First-principles data

formula & system & theory & remark & result \\
\hline
the reaction Mo(N(CH3)2)* → Mo* + N(CH3)2* on Mo(110) precovered with 10.7 O per nm² & 1.12 nm² cell & optB88-vdW//rev-vdW-DF2 & the same calculation in rev-vdW-DF2 missed its lab check on clean surfaces' barriers; the layer has a lower arrangement that the search missed; the barrier may be too high, as the path starts above the reactants' lowest state; the layer rearranges into a higher form than its reference, and a lower one may exist & reverse E$_a$ relative to isolated adsorbed products 1.17 eV; coverage-induced shift of the transition-state energy from its clean-surface value, both relative to the gas phase 1.32 eV \\
the reaction N2H4* → 2 NH2* on Ru(0001) precovered with 5.9 NH per nm² & 1.02 nm² cell & optB88-vdW//rev-vdW-DF2 & the same calculation in rev-vdW-DF2 missed its lab check on clean surfaces' barriers; the layer rearranges into a lower form than its reference & reverse E$_a$ relative to isolated adsorbed products 2.01 eV \\
SiH$_3$Cl* → SiH$_3$* + Cl* on Si-terminated tetragonal MoSi$_2$(112) with 16.9 preadsorbed Si atoms/nm² & slab cell with a surface area of 1.24 nm² & RPBE//rev-vdW-DF2 & the surface itself rearranges; the layer rearranges into a lower form than its reference; the layer has a lower arrangement that the search missed; counts from the reactant's rearranged layer & reverse E$_a$ relative to isolated adsorbed products 2.30 eV \\
SiH$_4$* + Cl* → SiH$_3$* + HCl* on Rh(111) (4.0 Cl/nm² precoverage) & slab cell with a surface area of 1.01 nm² & r2SCAN+rVV10//rev-vdW-DF2 & the same calculation in rev-vdW-DF2 missed its lab check on clean surfaces' barriers; an adsorbed state may be short-lived; the saddle has no imaginary mode on a rigid slab; a lower path, on which other bonds change too, may exist; DFT didn't follow the whole path; the slab's lower magnetic state isn't used & reverse E$_a$ relative to isolated adsorbed products 1.26 eV \\